{"compound": "amorphous In-Ga-Zn oxide (In:Ga:Zn = 1:1:2)", "system": "O atom (bonded to 1 In and 2 Zn; 3.67 Å from the defect) at an O vacancy holding one H (charge +1; as H on metal; the missing O was bonded to 1 Ga and 2 Zn; nearest metals Ga at 1.8 Å, Zn at 2.0 Å, Zn at 2.5 Å, Zn at 3.5 Å and Zn at 3.7 Å)", "method": "LAK on r2SCAN geometries", "remark": "such values missed their lab check; a learned potential made the glass", "¹⁷O quadrupolar coupling constant C_Q [MHz]": 2.22}
{"compound": "a-In–Ga–Zn–O with cation ratio In:Ga:Zn = 2:1:2", "system": "O atom (bonded to 1 Ga and 2 Zn; to 1 Ga and 3 Zn without the defect; 2.83 Å from the defect) at an O vacancy holding two H (charge 0; as two H on metals; the missing O was bonded to 1 In, 1 Ga and 2 Zn; nearest metals Zn at 2.0 Å, Zn at 2.0 Å, Ga at 2.5 Å, In at 2.8 Å and Zn at 3.1 Å)", "method": "r2SCAN", "remark": "such values missed their lab check; a learned potential made the glass; includes a lasting rearrangement of the glass; the sign means little, as η is near 1", "¹⁷O quadrupolar coupling constant C_Q [MHz]": -4.86, "EFG asymmetry parameter η": 0.96}
{"compound": "InGaZnO4 (amorphous)", "system": "O atom (bonded to 3 In and 1 Zn; 3.13 Å from the defect) at an O vacancy (charge 0; the missing O was bonded to 2 In and 1 Zn; nearest metals In at 1.7 Å, In at 2.0 Å, Zn at 2.6 Å, Ga at 3.4 Å and Ga at 3.7 Å)", "method": "LAK on r2SCAN geometries", "remark": "such values missed their lab check; a learned potential made the glass", "¹⁷O quadrupolar coupling constant C_Q [MHz]": -1.54}
{"compound": "a-In–Ga–Zn–O with cation ratio In:Ga:Zn = 10:1:1", "system": "O atom (bonded to 2 In and 1 Zn; 3.22 Å from the defect) at an O vacancy (charge +2; the missing O was bonded to 3 In; nearest metals In at 2.3 Å, In at 2.5 Å, In at 3.0 Å, In at 3.2 Å and In at 3.5 Å)", "method": "LAK on r2SCAN geometries", "remark": "such values missed their lab check; a learned potential made the glass", "¹⁷O quadrupolar coupling constant C_Q [MHz]": 3.86}
{"compound": "a-In–Ga–Zn–O with cation ratio In:Ga:Zn = 1:3:2", "system": "O atom (bonded to 1 In and 2 Ga; 3.81 Å from the defect) at an O vacancy holding one H (charge +1; as H on metal; the missing O was bonded to 1 In, 1 Ga and 1 Zn; nearest metals Zn at 1.8 Å, In at 2.2 Å, Ga at 2.7 Å, Zn at 3.3 Å and Zn at 3.7 Å)", "method": "r2SCAN", "remark": "such values missed their lab check; a learned potential made the glass", "¹⁷O quadrupolar coupling constant C_Q [MHz]": 6.04, "EFG asymmetry parameter η": 0.63}
{"compound": "a-In–Ga–Zn–O with cation ratio In:Ga:Zn = 4:2:3", "system": "O atom (bonded to 1 In, 1 Ga and 2 Zn; 3.08 Å from the defect) at interstitial H (charge -1; as a hydroxyl; nearest metals Ga at 2.4 Å, Zn at 2.6 Å, Zn at 2.8 Å, In at 2.9 Å and Ga at 3.0 Å)", "method": "HSE06 on r2SCAN geometries", "remark": "such values missed their lab check; a learned potential made the glass; metals trap two of the electrons, and in HSE06 such forms are almost never as stable as charge +1; the sign means little, as η is near 1", "¹⁷O quadrupolar coupling constant C_Q [MHz]": -2.16}
{"compound": "amorphous In-Ga-Zn oxide (In:Ga:Zn = 3:1:2)", "system": "O atom (bonded to 2 In, 1 Ga and 1 Zn; 3.10 Å from the defect) at an O vacancy (charge +2; the missing O was bonded to 1 In and 2 Zn; nearest metals Zn at 2.2 Å, In at 2.6 Å, Zn at 2.9 Å, Zn at 3.2 Å and In at 3.2 Å)", "method": "r2SCAN", "remark": "such values missed their lab check; a learned potential made the glass", "¹⁷O quadrupolar coupling constant C_Q [MHz]": -1.72, "EFG asymmetry parameter η": 0.46}
{"compound": "amorphous In-Ga-Zn oxide (In:Ga:Zn = 2:1:1)", "system": "O atom (bonded to 1 In, 1 Ga and 1 Zn; 2.86 Å from the defect) at an O vacancy (charge 0; the missing O was bonded to 2 Ga and 1 Zn; nearest metals Ga at 1.4 Å, Ga at 1.5 Å, Zn at 2.1 Å, Ga at 2.8 Å and Ga at 3.7 Å)", "method": "r2SCAN", "remark": "such values missed their lab check; a learned potential made the glass", "¹⁷O quadrupolar coupling constant C_Q [MHz]": 4.26, "EFG asymmetry parameter η": 0.63}
{"compound": "amorphous Ga-Zn oxide (Ga:Zn = 1:5)", "system": "O atom (bonded to 4 Zn at 1.92 to 1.95 Å), defect-free, quenched sample 2", "method": "r2SCAN with semicore states", "remark": "such values missed their lab check; a learned potential made the glass", "¹⁷O quadrupolar coupling constant C_Q [MHz]": 2.28}
{"compound": "a-In–Ga–Zn–O with cation ratio In:Ga:Zn = 2:2:1", "system": "O atom (bonded to 2 In and 1 Ga at 1.94 to 2.11 Å), pristine structure from quench run 8", "method": "r2SCAN with semicore states", "remark": "such values missed their lab check; a learned potential made the glass", "¹⁷O quadrupolar coupling constant C_Q [MHz]": 3.08}
{"compound": "amorphous In-Ga-Zn oxide (In:Ga:Zn = 3:1:1)", "system": "O atom (neighbours Zn at 1.99 Å (which has 4 O), In at 2.12 Å (6 O), In at 2.16 Å (5 O), In at 2.34 Å (5 O); 2.47 Å from the defect) at interstitial H (charge -1; as H on metal; nearest metals In at 1.9 Å, In at 2.1 Å, In at 2.9 Å, In at 3.2 Å and In at 3.7 Å)", "method": "HSE06 on r2SCAN geometries", "remark": "such values missed their lab check; a learned potential made the glass; usually not the lowest form at this charge; includes a lasting rearrangement of the glass", "¹⁷O quadrupolar coupling constant C_Q [MHz]": 4.71, "EFG asymmetry parameter η": 0.06}
{"compound": "amorphous Ga-Zn oxide (Ga:Zn = 1:2)", "system": "O atom (bonded to 4 Zn at 1.95 to 2.02 Å), defect-free, quenched sample 2", "method": "LAK on r2SCAN geometries", "remark": "such values missed their lab check; a learned potential made the glass", "¹⁷O quadrupolar coupling constant C_Q [MHz]": 3.72}